Simulation summary

With RPBE at r2SCAN's lattice, we obtain for a substitutional Ge impurity at the Si site adjacent to a substitutional O impurity at the C site in 4H-SiC (P63mc, No. 186) (4H polytype, charge 0, C1 symmetry, atom: the defect's O, with 2 Si as neighbours) a single-atom (Einstein) wavenumber (stiffest axis, with all other atoms held) of 734 cm-1.